DFT results

Calculations on the first intermediate in the aqueous cleavage of the Ge-O bond of Ge(OH)3-OSiH3 (a cluster model of SiGe's oxide) by H3PO4 (4 further explicit waters, etchant at 1 mol/L, associative path; at this point: adduct) with ωB97M-V/SMD//B3LYP-D4 yield a WBI(Ge–O_leaving) of 0.60, an IAO net charge q(Ge) of the central atom of 1.73 e and an IAO charge on the leaving O of -1.01 e.

Calculations on the third transition state in the aqueous cleavage of the Ge-O bond of Ge(OH)3-OSiH3 (a cluster model of SiGe's oxide) by HF (4 further explicit waters, etchant at 1 mol/L, associative path; at this point: Ge-O breaks) with ωB97M-V/SMD//B3LYP-D4 yield a WBI(Ge–O_leaving) of 0.11, an IAO net charge q(Ge) of the central atom of 1.82 e and an IAO charge on the leaving O of -0.89 e.